First-principles data

With r²SCAN, we obtain for tetragonal Zr2Hg [I4/mmm] a computed band gap of 0.00 eV.

With r²SCAN+D4, we obtain for MoPt [Pmma] a computed band gap of 0.00 eV.

Calculations on monoclinic SiCl2 [C2/m] with r²SCAN+D4 yield a computed band gap of 2.27 eV.

Calculations on rhombohedral Li3ZnInGe2 [R3m] with HSE yield a computed band gap of 0.22 eV.

Calculations on hexagonal V3Mo2GaC4 [P-6m2] (ISPIN = 1) with r²SCAN yield a computed band gap of 0.00 eV.

Calculations on trigonal BiAuSe2 [P-3m1] with HSEsol yield a computed band gap of 0.28 eV.

With GGA-PBE, we obtain for tetragonal RbSbF6 [I4_1] a computed band gap of 5.46 eV.

Calculations on orthorhombic Li3AlSiO5 [Pna2_1] (ISPIN = 1) with r²SCAN yield a computed band gap of 4.51 eV.